First-principles data

## a Ga dangling bond (backed by three N) with added F near the interface of SiO2 on the polar faces of GaN, 0.7 Å into the GaN from interface 1, the Ga face, (0001), of GaN against SiO2
HSE06 results
remark: one site in one model; the site was built around H, so may be tight; a lower structure may be missing; an unsure charge correction; not checked against measurements
binding energy (positive if bound) relative to interstitial F 4.9 Å into the GaN (Fermi level at the VBM of GaN): -0.27 eV